DFT results

Within r²SCAN, Zr(SO4)2 (space group Pnma) is found to have a mean force-constant self-term for Zr of 344 N/m, a mean force-constant self-term for S of 1242 N/m and a mean force-constant self-term for O of 381 N/m.

BaO8SiV2 (space group P-3, No. 147) (temperature: 600 K) was studied in r²SCAN, where its frequency at 50% cumulative lattice thermal conductivity equals 144 cm-1 and its frequency at 90% cumulative lattice thermal conductivity equals 477 cm-1.

P-type carriers in alpha-cristobalite aluminum phosphate was studied in r2SCAN with spin–orbit coupling, where its Seebeck coefficient S at T = 900 K and doping concentration 1e+18 cm⁻³ equals 836 uV/K, its Seebeck coefficient S at T = 900 K and doping concentration 1e+19 cm⁻³ equals 638 uV/K, its Seebeck coefficient S at T = 900 K and doping concentration 1e+20 cm⁻³ equals 440 uV/K and its Seebeck coefficient S at T = 900 K and doping concentration 1e+21 cm⁻³ equals 246 uV/K.

demicheleite-(Cl) (bismuth sulfochloride) was studied in r2SCAN+rVV10, where its mean force-constant self-term for Bi equals 113 N/m, its mean force-constant self-term for S equals 121 N/m and its mean force-constant self-term for Cl equals 40 N/m.

Hg2Cd2ZnTe5 (space group I-4m2) was studied in r2SCAN+rVV10 and r2SCAN, where its maximum longitudinal piezoelectric stress coefficient equals 0.08 C/m², its largest longitudinal piezoelectric charge coefficient equals 1.8 pC/N, its largest shear piezoelectric strain coefficient equals 3.2 pC/N, its unsigned hydrostatic piezo coefficient d_h equals 0.0 pC/N, its longitudinal piezoelectric g constant maximised over direction equals 14.1 mV m/N and its (k_t²)_max equals 0.1 %.

Within r²SCAN, Nb3Si2 (space group P4/mbm, No. 127) is found to have an average Nb vibrational frequency ω_av of 181 cm-1 and an average Si vibrational frequency ω_av of 353 cm-1.

Ba2LaO6Ta (space group C2/m, No. 12) was studied in r²SCAN, where its mean longitudinal optical phonon energy equals 63 meV.

Within r²SCAN, Ag2CaP2Sr (space group P-3m1, No. 164) is found to have a formation energy per atom of -0.87 eV/atom.